DFT results

PbZrO3 [Pbam], interstitial H | hybrid DFT (HSE06) (remark: this charge state isn't settled) | r_min(H–Pb), charge state q = -3: 2.01 angstrom